Simulation summary

Task: estimate the DFT (PBE) result for tetragonal ScAg<sub>2</sub> (100) in #139 (3.6 Å thick film).
Answer: mean distance to the nearest neighbour 2.821 Å, distance between the film's outermost nuclei 1.655 Å and shortest distance between two atoms 2.821 Å

Task: estimate the DFT (PBE) result for the (11-20) surface of GaAlNP in R3m (5.2 Å film).
Answer: mean distance to the nearest neighbour 1.930 Å, distance between the film's outermost nuclei 4.173 Å and shortest distance between two atoms 1.726 Å

Q: What does DFT (PBEsol) give for O3-type NaCoO<sub>2</sub> (11-20) (7.2 Å thick film)?
A: The mean distance to the nearest neighbour is 1.977 Å, the distance between the film's outermost nuclei is 6.454 Å and the shortest distance between two atoms is 1.827 Å.

Task: estimate the DFT (PBEsol) result for orthorhombic InGaP<sub>2</sub> (100) in #31 (6.0 Å thick film).
Answer: mean distance to the nearest neighbour 2.384 Å, distance between the film's outermost nuclei 4.589 Å and shortest distance between two atoms 2.313 Å